According to transition-state theory on r2SCAN+rVV10, the reaction Ru(dmbd)(CO)2* + H2 → RuH(CO)2(dmbd·H)* (and then RuC8H12O2 leaves to the gas) on amorphous HfO2 with 6.7 OH sites per square nanometer on which Ru(dmbd)(CO)3 has released CO to leave adsorbed Ru(dmbd)(CO)2 (1.19 nm² surface unit cell, gas-phase pressure of 10 Pa) (remark: not checked against measurements; one patch of a glass that a learned potential made; the precursor's own reaction is doubtful; the saddle may be that of another motion) has a log10 of the prefactor of the reaction from the adsorbed state in s⁻¹ (250 °C) of 13.6 and a log10 of the rate constant of the reaction from the adsorbed state in s⁻¹ (250 °C) of 4.5.

According to HSE06, missing O atom near the interface of amorphous HfO2 with amorphous Al2O3 (z = 3.1 Å into a-Al2O3 (z = 0 at interface 2), bonding neighbors: 3 Al) (remark: one site in one model) has a net spin moment (charge state 0) of 0.00 μB and a shortest distance across the vacancy, Al-Al (charge state 0) of 2.58 Å.

At the r²SCAN level, one oxygen atom introduced into the amorphous Ti37Al27C36 structure (mean across simulation boxes, uncorrected for zero-point motion) (remark: not checked against measurements; the glass itself settled at a site, which makes this unsure; a site's energy may be too low, if the glass itself settled; a most stable site has a host atom moved to another place, and a lower one may have been missed; a learned potential made the glass) shows a solution energy at the most stable site (per atom, from triplet O2 gas) of -4.81 eV.

At the r2SCAN+rVV10 level, a C atom (bonded to 3 H and Al; one of 2 alike) of intact adsorbed AlHMe2 on clean RuAl(110) (adsorbate coverage of 1.00 per nm²) (remark: partly dissociated, with a bond stretched by over 18%; at best metastable, as a reacted form is lower) shows a shortest bond length C-H of 1.09 Å, a longest bond length C-H of 1.10 Å, a bond length C-Al of 1.98 Å and a height above the adsorbate-free surface's top heavy atom of 3.2 Å.

According to PBEsol (partly with r2SCAN force constants) + T-matrix and Boltzmann transport, Ga on In's site in bixbyite In2O3 in Ia-3 (S6-symmetric In site, charge +2, no free-carrier scattering) (remark: the same calculation in r2SCAN missed its lab check on dopants that give free carriers; the defect's scattering is probably a little low; rough, as it's largely extrapolated to long waves; rough, as an atom is too loosely held to be harmonic) has a lattice thermal conductivity at 300 K (1e21 defects/cm³) of 4.49 W/(m K).

According to harmonic transition-state theory on optB88-vdW//rev-vdW-DF2, the reaction HCO* → CO* + H* on Rh(111) (remark: the same calculation in rev-vdW-DF2 missed its lab check on barriers) has a log10 of the forward rate constant in s⁻¹ (200 °C) of 9.8, a log10 of the forward rate constant in s⁻¹ (300 °C) of 10.4, a log10 of the forward rate constant in s⁻¹ (400 °C) of 10.9 and a log10 of the backward rate constant in s⁻¹ (300 °C, per site at unit coverages) of 0.2.

At the r2SCAN+rVV10 level, a freestanding (111)-oriented Hf0.5Zr0.5O2 thin film 5 cation layers thick, cut from the ferroelectric orthorhombic Pca2_1 phase (c-axis polarization, alternating hafnium and zirconium planes, NH3 uptake of 3 per 45 Å² per side) (remark: not checked against measurements) shows a spacing between cation layers 1 and 2 (counted from the polarization's positive face) of 2.876 Å, a spacing between cation layers 2 and 3 (counted from the polarization's positive face) of 2.977 Å, a spacing between cation layers 3 and 4 (counted from the polarization's positive face) of 2.964 Å and a spacing between cation layers 4 and 5 (counted from the polarization's positive face) of 2.945 Å.

At the r2SCAN+rVV10 level, the band of the symmetric Mo-F stretch of F bonded to three Mo (one mode per cell) at the reacting site before the step F* + H* → HF (earlier: HF dissociates at a bond to H) on clean Mo(110) surface (in-plane cell area of 1.1 nm²) (remark: such values missed their lab check in r2SCAN+rVV10) shows a harmonic wavenumber of 412 cm-1 and a harmonic wavenumber with D in place of H of 412 cm-1.